DFT results

BaTiO(TeO₃)₂ (Ama2) was studied in r2SCAN+rVV10, where its crystal density equals 5.68 g cm⁻³, its E_hull (compound itself excluded from the hull) equals 43 meV per atom and its atomization energy per atom equals 5.11 eV per atom.